Q: What does r2SCAN+D3(BJ) give for orthorhombic Hf4Ni4BiSb3 (No. 42) (remark: doubtful: the cell and its end members may not have kept one structure)?
A: The HfNiBi–HfNiSb mixing energy (Pmma endmembers as reference) is -2.376 meV atom⁻¹.